Calculated properties

gaseous TaO⁺, triplet, cation of: tantalum monoxide
functional: ωB97X-D3(BJ)
E_ZPE: 0.070 eV
vibrational constant ωe: 1127 cm^-1

gaseous ZrBr3, name: zirconium tribromide
functional: ωB97X-D3(BJ)
E_ZPE: 0.066 eV

gaseous SnBr2⁺, doublet, cation of: tin dibromide
functional: ωB97X-D3(BJ)
E_ZPE: 0.039 eV

gaseous Ga(NEt2)⁺, doublet, cation of: (diethylamido)gallium
functional: ωB97X-D3(BJ)
E_ZPE: 3.721 eV

gaseous SbS⁺, singlet, cation of: antimony monosulfide
functional: ωB97X-D3(BJ)
E_ZPE: 0.038 eV
vibrational constant ωe: 619 cm^-1

gaseous RhH(PF3)3, name: hydridotris(trifluorophosphine)rhodium
functional: ωB97X-D3(BJ)
E_ZPE: 1.079 eV

gaseous ClO, name: chlorine monoxide
functional: ωB97X-D3(BJ)
E_ZPE: 0.056 eV
vibrational constant ωe: 906 cm^-1

gaseous RuI⁻, quintet, anion of: ruthenium monoiodide
functional: ωB97X-D3(BJ)
E_ZPE: 0.010 eV
vibrational constant ωe: 162 cm^-1